Simulation summary

r²SCAN run on Sr3LaZrNb3O12 in C2/c finished: formation energy = -3.19 eV per atom
r²SCAN run on Ge₃WN₆ in P3m1, #156 finished: volume = 11.8 Å³ per atom